{"compound": "reactant complex of the gas-phase oxidative addition Ru(Me-amd)2(CO) + CH3CH2I → Ru(Me-amd)2(C2H5)I(CO)", "system": "singlet; Me-amd: N,N'-dimethylacetamidinate", "method": "ωB97X-D3(BJ)", "length of the C–I bond that is cleaved in the reaction [Å]": 2.13, "carbon-iodine bond order from Mayer analysis for the bond that the reaction breaks": 1.01, "Ru-C internuclear distance for the bond formed in going from reactants to products [Å]": 3.69, "Mayer bond order of the Ru–C bond formed in the reaction": 0.00, "Ru-I internuclear distance for the bond formed in going from reactants to products [Å]": 2.65, "Mayer bond order of the Ru–I bond formed in the reaction": 0.61}